HgTl₂SnI₄ in C2/m was studied in GGA-PBEsol, where its reciprocal of the direction-averaged inverse hole effective mass equals 0.464 mₑ, its GH equals 7.30 GPa, its E_Hill equals 19.20 GPa, its isotropic Poisson ratio (VRH) equals 0.315, its polycrystalline longitudinal sound velocity equals 1.967 km s⁻¹ and its transverse sound velocity vt of the polycrystalline aggregate equals 1.023 km s⁻¹.
LuInB₂O₆ in R3̄ was studied in r²SCAN, where its reciprocal of the direction-averaged inverse hole effective mass equals 1.520 mₑ, its GH equals 72.73 GPa, its E_Hill equals 190.3 GPa, its highest zone-center phonon frequency of the computed cell equals 1227 1/cm, its energy relative to the composition-weighted average of LuBO₃ and InBO₃ in their R3̄c forms equals -0.252 meV/atom and its isotropic Poisson ratio (VRH) equals 0.308.
Sr₂GaNbO₆ in I4/m was studied in GGA-PBEsol (remark: doubtful), where its reciprocal of the direction-averaged inverse hole effective mass equals 1.675 mₑ.
CdHgZnTe₃ in Cm was studied in r²SCAN, where its reciprocal of the direction-averaged inverse hole effective mass equals 0.145 mₑ.
Within GGA-PBEsol, CaMg₂As₂O₈ in P3̄ (remark: doubtful) is found to have a reciprocal of the direction-averaged inverse hole effective mass of 7.948 mₑ.
FrInTe2 in P63/mmc was studied in GGA-PBEsol, where its reciprocal of the direction-averaged inverse hole effective mass equals 0.456 mₑ.
Within HSE06+D3(BJ), Gd2In2Se5S in Cm is found to have a reciprocal of the direction-averaged inverse hole effective mass of 0.433 mₑ and a highest spin magnetic moment among all atomic sites of 7.027 μ_B.
Within WC, Pb₂F₂ClBr in P4mm is found to have a reciprocal of the direction-averaged inverse hole effective mass of 1.173 mₑ.
Within r²SCAN, CaTlO₆I in P312 (remark: doubtful) is found to have a reciprocal of the direction-averaged inverse hole effective mass of 4.458 mₑ.
In₂AlP₂As in P3m1 was studied in r²SCAN, where its reciprocal of the direction-averaged inverse hole effective mass equals 0.214 mₑ.
SrCdSbH in P3m1 was studied in GGA-PBEsol, where its reciprocal of the direction-averaged inverse hole effective mass equals 0.215 mₑ, its GH equals 24.90 GPa, its E_Hill equals 62.41 GPa, its elastic stiffness constant C11 equals 97.29 GPa and its elastic stiffness constant C12 equals 37.46 GPa.
Within BEEF-vdW, Rb₄AuBr₃ in Cmmm (remark: doubtful) is found to have a reciprocal of the direction-averaged inverse hole effective mass of 3.336 mₑ.
Cd2Zn2S3Se in Amm2 was studied in LDA, where its reciprocal of the direction-averaged inverse hole effective mass equals 0.253 mₑ.
Within r²SCAN, ordered Mg₀.₂Cd₀.₈Se in I4̄ is found to have a reciprocal of the direction-averaged inverse hole effective mass of 0.315 mₑ and a highest zone-center phonon frequency of the computed cell of 275.4 1/cm.
Zn₂SnGe₂O₈ in C2/m was studied in r²SCAN+D3(BJ)-ATM (remark: doubtful), where its reciprocal of the direction-averaged inverse hole effective mass equals 1.498 mₑ.
Within GGA-PBEsol, Cs2SrCaCl6 in Fm-3m (remark: doubtful: two programs disagree under PBEsol) is found to have a reciprocal of the direction-averaged inverse hole effective mass of 1.843 mₑ.